crystal, symmetry, system, method, theoretical band-gap energy [eV], expt.
cubic Te (tellurium), Pm-3m, -, LDA+SOC, 0.00, "Te (hexagonal, P3121): band gap = 0.34 eV"
half-Heusler TiCoAs, F-43m, +4.5% shear strain between [001] and [110], GW (G0W0 from PBE), 1.60, -
NaAlMo2O8, P2, -, HSE06@PBE, 4.10, "NaAlMo2O8 (monoclinic, C2/c): optical gap = 4.5 eV (ceramic, diffuse reflectance)"
monoclinic Ge4STeSe2, Pm, "biaxial ε∥ = -1%, (001) plane", SCAN, 0.68, -